pristine ruthenium (0001) substrate, surface Ru atom (bonded to 9 Ru, and to 2 C of the adsorbate; level with the adsorbate-free surface's top heavy atom; one of 2 alike) beside the adsorbed product of the step RuCp2 → C10H9Ru* + H* (RuCp2 dissociates at a C-H bond of a ring), at a coverage of 0.99/nm² by r2SCAN+rVV10 (remark: the product may have lower forms) -> shortest Ru–Ru bond 2.59 angstrom, largest bond length d(Ru–Ru) 2.74 angstrom, min. Ru-C bond length (C in adsorbate) 2.38 angstrom, longest Ru–C(ads) bond length 2.39 angstrom